Computed values

crystal  symmetry  system  method  result
MgSb  P4/nmm  (103) surface  DFT (r2SCAN)  surface energy σ 0.27 J/m^2
Ca3NiSn3  C2/m  -  r2SCAN+rVV10, from the optical spectrum  Drude plasma frequency 2.86 eV
PaCl5  C2/c  (20-1) surface  r2SCAN+rVV10  surface energy σ 0.13 J/m^2
Co3Fe2Mn  P4/mmm  -  Meep, on r2SCAN  wire-grid polarizer extinction ratio at 365 nm 37.0 dB; 365 nm transmittance as a wire-grid polarizer 67 %
Pb2AsI  R-3m  -  r2SCAN+rVV10  Λ at κ_cum/κL = 0.5 (r2SCAN phonon BTE, 300 K) 13.7 nm; 4ph scattering rate Γ_4ph normalised by the total rate for heat-carrying modes at 300 K (BTE with r2SCAN force constants) 17.0 %
ZnMnTi2O6  R3  -  DFT (r2SCAN)  shear modulus 66 GPa; modulus of elasticity in tension 176 GPa
Li2WS4  P-42m  -  vdW-DF-cx  formation enthalpy -0.81 eV atom⁻¹
Y4SiS3  I4/mmm  -  DFT (r2SCAN)  shear modulus 59 GPa; modulus of elasticity in tension 145 GPa
V12AuGa3  Pmmm  -  DFT (r2SCAN)  magnetization M 0.00 Bohr magnetons per atom
defect chalcopyrite zinc thiogallate  I-4  -  G0W0 from r2SCAN (with r2SCAN's spin-orbit coupling added)  theoretical spin-orbit-corrected G0W0 minimum direct gap 3.90 eV; theoretical Eg,dir − Eg (G0W0+SOC) 0.00 eV
ordered Mg0.5Hg0.5Se  Pmn2_1  temperature: 600, bands: hse06, carriers: electrons, doping: 19  strained cells' stresses (r2SCAN+rVV10)  longitudinal (P-wave) modulus fed into AMSET 71 GPa
Ba3ZnTa2O9 (barium zinc tantalate)  P-3m1  -  DFT (r2SCAN)  formation enthalpy -3.11 eV atom⁻¹
Nb5Se4  I4/m  -  r2SCAN+rVV10  D_calc 7.69 g/cc; energy relative to competing phases 1 meV/atom; cohesive energy 5.78 eV atom⁻¹; density of states at the Fermi energy 0.53 per eV per atom
Ca3O4Zn  P4/mmm  -  r2SCAN+rVV10  D_calc 4.08 g/cc; energy relative to competing phases 79 meV/atom; cohesive energy 5.26 eV atom⁻¹
As2HfNi4  P4_2/mnm  -  DFT (r2SCAN)  formation enthalpy -0.51 eV atom⁻¹
Ga2O10SbSr2Ta(110) surface  P-1  -  DFT (r2SCAN)  surface energy σ 1.11 J/m^2